When L12 Ni3Cr is calculated with DFT (PBEsol), the volume is 10.7 Å³/atom.
We ran DFT (r2SCAN) on NbAg3S2Se2 [Cmm2, No. 35] and found that its volume is 28.7 Å³/atom.
We ran optPBE-vdW on NbZrP2 [R3m, No. 160] and found that its volume is 17.6 Å³/atom.
When In4CuRh3 [P4/mmm, No. 123] is calculated with DFT (PBEsol), the volume is 16.2 Å³/atom.